{"formula": "N4Si3", "case": "Si PKA, β-Si3N4 lattice, 182 atoms, T = 0 K, primary knock-on atom with 4 bonds to N, launched about 3° from directly towards one bond partner, at 3° to the vector to a bonded neighbour and 90° to c, aimed to pass 0.1 Å from the N atom 1.7 Å ahead", "xc": "r²SCAN molecular dynamics", "remark": "not checked against measurements", "threshold displacement energy (for any lasting damage) [eV]": 21.6, "threshold displacement energy (for a Frenkel pair, not necessarily of the struck atom) [eV]": 21.6}